Q: What does PBEsol on HSE06 geometries give for the (Be_{Al} + V_{N}) complex in AlN (charge -1, spin 1/2, about Cs symmetry, nucleus: Al with 4 N at 1.86 to 1.91 Å, 5.86 Å from the atom with the most spin, mean of 2 alike) (remark: the isotropic part lacks core polarization)?
A: The ²⁷Al Fermi contact coupling A_iso is 15.7 MHz and the ²⁷Al anisotropic hyperfine constant b (A∥ = a + 2b) is 1.43 MHz.